formula & case & theory & remark & binding energy against the free atom (positive if bound) [eV] \\
\hline
a single Ir adatom on α-cristobalite SiO2(101) with 2.4 OSiMe3 and 2.4 OH per nm² & unreacted with the surface & PBEsol & the same calculation in r2SCAN+rVV10 missed its lab check; may include a change of the surface itself; an atom lies within the surface; rests on an intact structure that is metastable against reacting with the surface & 2.61 \\
adsorbed Ru monomer on fully H-capped Si(110) (one H per topmost Si) & allowing chemical reaction with the surface & rev-vdW-DF2 & the same calculation in r2SCAN+rVV10 missed its lab check; it reacts with the surface, and a lower structure may well be missing & 4.92 \\
adsorbed Rh monomer on the clean (0001) surface of beta-Si3N4 & no reaction with the surface & PBEsol & the same calculation in r2SCAN+rVV10 missed its lab check; the surface is metastable, as it has a lower form & 5.88 \\
one Rh adatom on F/TiN(111) (θ_F = 1 ML, F on the sites of the next N layer) & allowing chemical reaction with the surface & r2SCAN+rVV10 & this method missed its lab check; it reacts with the surface, and a lower structure may well be missing; an idealized termination & 2.38 \\
one Ir atom adsorbed on the bare (0001) surface of α-Al2O3 & no reaction with the surface & PBEsol & the same calculation in r2SCAN+rVV10 missed its lab check & 2.52 \\
Bi_1 on Ti(0001) & no reaction with the surface & PBEsol & the same calculation in r2SCAN+rVV10 missed its lab check; the program warned about an electronic state; the slab's magnetism may be an artefact & 4.48 \\